First-principles data

## Be4SiN4 [Pmma]
r2SCAN results
mass density: 3.02 g/cm³
ΔE vs. competing phases: 41 meV atom⁻¹
crystal binding energy relative to isolated atoms: 5.59 eV per atom

## BiNbO4 [P213]
r2SCAN results
mass density: 6.37 g/cm³
ΔE vs. competing phases: 106 meV atom⁻¹
crystal binding energy relative to isolated atoms: 5.54 eV per atom
measured: BiNbO4 (phase not stated): density 7.297 g/cm³ (from XRD lattice parameters)

## NbGa3B2 [P-1]
r2SCAN results
mass density: 6.24 g/cm³
ΔE vs. competing phases: 52 meV atom⁻¹
crystal binding energy relative to isolated atoms: 4.88 eV per atom
density of states at the Fermi level: 0.20 per eV per atom

## InTa3N6 [Pbca]
r2SCAN results
mass density: 9.97 g/cm³
ΔE vs. competing phases: 244 meV atom⁻¹
crystal binding energy relative to isolated atoms: 6.29 eV per atom
density of states at the Fermi level: 0.11 per eV per atom

## Na2Mg3F8 [C2/m]
r2SCAN results
mass density: 2.79 g/cm³
ΔE vs. competing phases: 40 meV atom⁻¹
crystal binding energy relative to isolated atoms: 4.65 eV per atom

## TaNb7Mn16Sn8 [Fm-3m]
r2SCAN results
mass density: 8.35 g/cm³
ΔE vs. competing phases: 12 meV atom⁻¹
crystal binding energy relative to isolated atoms: 4.19 eV per atom
density of states at the Fermi level: 0.40 per eV per atom

## SiSeBr2 [Pna21]
r2SCAN results
mass density: 3.31 g/cm³
ΔE vs. competing phases: 8 meV atom⁻¹
crystal binding energy relative to isolated atoms: 3.23 eV per atom

## Nb2MoO7 [P21/c]
r²SCAN+rVV10 results
mass density: 5.63 g/cm³
ΔE vs. competing phases: 2 meV atom⁻¹
crystal binding energy relative to isolated atoms: 6.65 eV per atom
density of states at the Fermi level: 0.05 per eV per atom

## Al3NbO6 [C2/m]
r2SCAN results
mass density: 4.49 g/cm³
ΔE vs. competing phases: 133 meV atom⁻¹
crystal binding energy relative to isolated atoms: 6.42 eV per atom

## Li2Co2Pt5Ga3 [P4/nmm]
r2SCAN results
mass density: 13.66 g/cm³
crystal binding energy relative to isolated atoms: 4.74 eV per atom
density of states at the Fermi level: 0.263 per eV per atom

## Y5AsP3 [Cm]
HSE06 results
mass density: 4.51 g/cm³
ΔE vs. competing phases: 20 meV atom⁻¹

## Nb2OTe2 [P4/mmm]
r²SCAN+rVV10 results
mass density: 5.34 g/cm³
ΔE vs. competing phases: 140 meV atom⁻¹
crystal binding energy relative to isolated atoms: 5.38 eV per atom
density of states at the Fermi level: 0.50 per eV per atom

## Cs2SiSb2 [Ibam]
r2SCAN results
mass density: 4.09 g/cm³
ΔE vs. competing phases: 33 meV atom⁻¹
crystal binding energy relative to isolated atoms: 2.69 eV per atom

## PtSi2O6 [C2]
r2SCAN results
mass density: 4.74 g/cm³
ΔE vs. competing phases: 51 meV atom⁻¹
crystal binding energy relative to isolated atoms: 5.73 eV per atom

## Ag2MgHfO4 [Pbcn]
r2SCAN results
mass density: 7.41 g/cm³
crystal binding energy relative to isolated atoms: 5.37 eV per atom

## Ba3Sn3Bi4 [P21/m]
r2SCAN results
mass density: 6.97 g/cm³
ΔE vs. competing phases: 74 meV atom⁻¹
crystal binding energy relative to isolated atoms: 3.12 eV per atom
density of states at the Fermi level: 0.38 per eV per atom

## ZnGaPS [R3m]
r2SCAN results
mass density: 4.12 g/cm³
ΔE vs. competing phases: 25 meV atom⁻¹
crystal binding energy relative to isolated atoms: 3.39 eV per atom

## Mn3Zn2Ge5 [Cmcm]
r2SCAN results
mass density: 6.33 g/cm³
ΔE vs. competing phases: 48 meV atom⁻¹
density of states at the Fermi level: 0.26 per eV per atom

## YBe4Al [F-43m]
r2SCAN results
mass density: 3.24 g/cm³
ΔE vs. competing phases: 422 meV atom⁻¹
crystal binding energy relative to isolated atoms: 3.69 eV per atom
density of states at the Fermi level: 0.26 per eV per atom

## Li3MgNi3RuO8 [P2]
r²SCAN+U results
mass density: 5.13 g/cm³
ΔE vs. competing phases: 16 meV atom⁻¹

## GaAl2MoTe6 [C2]
r²SCAN+rVV10 results
mass density: 5.20 g/cm³
ΔE vs. competing phases: 80 meV atom⁻¹
crystal binding energy relative to isolated atoms: 3.51 eV per atom

## NaBaFe3O6 [Ia-3]
r²SCAN+U results
mass density: 4.47 g/cm³
ΔE vs. competing phases: 197 meV atom⁻¹

## CuAgBi [P63/mmc]
r²SCAN+rVV10 results
mass density: 10.89 g/cm³
ΔE vs. competing phases: 274 meV atom⁻¹
crystal binding energy relative to isolated atoms: 3.01 eV per atom
density of states at the Fermi level: 0.32 per eV per atom

## BeAl2Sn2N4 [P21]
r²SCAN+rVV10 results
mass density: 5.12 g/cm³
ΔE vs. competing phases: 197 meV atom⁻¹
crystal binding energy relative to isolated atoms: 4.95 eV per atom

## CuMoF5 [P-1]
r²SCAN+U results
mass density: 4.35 g/cm³
ΔE vs. competing phases: 32 meV atom⁻¹

## NaNbO3 [Fd-3m]
r2SCAN results
mass density: 3.86 g/cm³
ΔE vs. competing phases: 118 meV atom⁻¹
crystal binding energy relative to isolated atoms: 5.83 eV per atom
measured: NaNbO3 (orthorhombic, Pbcm): density 4.55 g/cm³

## Ti3C [P63/mmc]
r2SCAN results
mass density: 4.53 g/cm³
ΔE vs. competing phases: 66 meV atom⁻¹
crystal binding energy relative to isolated atoms: 5.92 eV per atom
density of states at the Fermi level: 0.61 per eV per atom

## YBiSnO6 [P-1]
r²SCAN+rVV10 results
mass density: 7.46 g/cm³
ΔE vs. competing phases: 30 meV atom⁻¹
crystal binding energy relative to isolated atoms: 5.20 eV per atom

## ZrWS5 [Pc]
r²SCAN+rVV10 results
mass density: 5.12 g/cm³
ΔE vs. competing phases: 30 meV atom⁻¹
crystal binding energy relative to isolated atoms: 5.44 eV per atom

## LaHfTaO6 [P21/m]
r²SCAN+rVV10 results
mass density: 7.78 g/cm³
crystal binding energy relative to isolated atoms: 7.67 eV per atom

## TiMn3RuP4 [C2/m]
r²SCAN+rVV10 results
mass density: 5.66 g/cm³
ΔE vs. competing phases: 108 meV atom⁻¹
crystal binding energy relative to isolated atoms: 4.71 eV per atom
density of states at the Fermi level: 0.37 per eV per atom

## CoScVS4 [C2]
r²SCAN+rVV10 results
mass density: 3.60 g/cm³
ΔE vs. competing phases: 51 meV atom⁻¹
crystal binding energy relative to isolated atoms: 5.12 eV per atom